Calculated properties

| formula | space group | method | atomic volume [Å³/atom] |
|---|---|---|---|
| Pd<sub>12</sub>Ta | Im-3 | r²SCAN | 15.7 |
| HfCs<sub>2</sub>O<sub>3</sub> | Cmcm | r²SCAN+rVV10 | 25.1 |
| Ca<sub>2</sub>SrGeSe<sub>2</sub>S<sub>2</sub> | Cm | r²SCAN+rVV10 | 25.6 |
| CoSc<sub>3</sub>Si<sub>2</sub> | Pnma | r²SCAN | 17.8 |
| BeCd<sub>3</sub>Te<sub>4</sub> | R3m | r²SCAN+rVV10 | 31.5 |
| NbAlBa<sub>2</sub>O<sub>6</sub> | P6<sub>3</sub>mc | r²SCAN | 13.0 |
| orthorhombic CeGaO3 (cerium gallate) | Pnma, no. 62 | r²SCAN+U | 11.7 |
| Al<sub>2</sub>Ga<sub>3</sub>Sc | P-4m2 | r²SCAN | 18.0 |